Simulation summary

Within PET-OMat-S (machine-learned potential), the (100) face of Ni2InTe [Pbcm, #57] (t_film = 7.9 Å) is found to have a surface energy γ of 1.09 J/m^2.
Within DFT-PBEsol, the (100) face of BaCu2P2 [P4/nmm, #129] (t_film = 8.5 Å) is found to have a surface energy γ of 0.85 J/m^2.